With optB88-vdW, we obtain for a thin film exposing the (11-20) face of MgZn2P2 (~8 Å thick, indexed on the ordered crystal's axes, outermost Zn replaced by Cd) an EA of 4.04 eV.
Calculations on tetragonal Pt5Ag4 in No. 139 with GGA-PBEsol yield a density of states within about 0.2 eV of the Fermi energy of 0.646 states/eV per atom.
Calculations on hexagonal Ti4RuAlN2 in No. 187 with r²SCAN yield an a of 2.954 angstrom, a lattice constant c of 13.34 angstrom, a density ρ of 5.724 g/cm³, an average nearest-neighbour interatomic distance of 2.243 angstrom and a minimum nearest-neighbour distance of 2.071 angstrom.
Calculations on the tetragonal Hf3TaFe4(110) surface in No. 123 (8.7 Å thick) with GGA-PBEsol yield a WF of 4.41 eV.
Calculations on Mg2InCuAl3Ge2 in Amm2 with HSE12s yield a density of states within about 0.4 eV of the Fermi energy of 0.283 states/eV per atom and an alloy formation enthalpy from the P-62m parent compounds Mg3CuAl3Ge2 and In3CuAl3Ge2 of 16.62 meV per atom.
Calculations on Co substituting for In in AgInSe2 in R-3m (1 in 7) with r²SCAN yield an energy of substitution of 1.32 eV.
Calculations on Ta5WMo4 in P4/mmm with SevenNet-l3i5 (machine-learned potential) yield a shear modulus (VRH average) of 54.30 GPa, a VRH Young's modulus of 151.4 GPa, a second-order elastic constant C11 of 304.9 GPa, a second-order elastic constant C12 of 205.0 GPa, a second-order elastic constant C13 of 204.2 GPa and a second-order elastic constant C33 of 304.7 GPa.
Calculations on monoclinic TaNb2W3 in No. 10 with GGA-PBEsol yield a density of states within about 0.4 eV of the Fermi energy of 0.711 states/eV per atom.
With HSE, we obtain for the (010) surface of Nb5Cr in Cmmm (6.7 Å film) (remark: doubtful: it includes the strain energy of another functional's geometry) an E_surf of 2.29 J/m^2.
Calculations on Pt substituting for Ni (site 1 of 4) in Ti4Ni4Ge3Si5 in Pm (1 in 8) with MACE-MPA-0 (machine-learned potential) yield an energy of substitution of -0.38 eV.
With vdW-DF-cx, we obtain for a N substitutional on Se (NSe) (next to 2 Pd and 1 Sn) in monoclinic PdSnSe4 in No. 12 (site fraction 1/24) a total magnetic moment per cell of 0.926 Bohr magnetons and a largest local magnetic moment (spin contribution) of 0.617 Bohr magnetons.
With PBEsol+D3(BJ), we obtain for Zn4In4PO9 in R3m (middle pair) (remark: doubtful: it includes the strain energy of another functional's geometry) a pair binding energy (negative = bound) of 2.300 eV.
Calculations on B2 CoAl with PBEsol+DMFT yield a maximum dynamically screened moment of a d shell in the paramagnetic state of 0.139 Bohr magnetons and a maximum instantaneous local moment of a d shell of 1.313 Bohr magnetons.
With PET-MAD-S 1.6+D3(BJ) (machine-learned potential), we obtain for cubic Fr2PdBr6 in No. 225 an average volume per atom of 33.5 Å³/atom.
With HSE, we obtain for a neutral Pd vacancy (site 3 of 3) in Pd5CuIn2 in Pbam (32-atom cell) a density of states within about 0.4 eV of the Fermi energy of 0.242 states/eV per atom.
Calculations on monoclinic Ge2Sb2SeTe4 in No. 8 with r2SCAN+rVV10 (remark: doubtful: it includes the strain energy of another functional's geometry) yield an E_f of -0.06 eV atom⁻¹.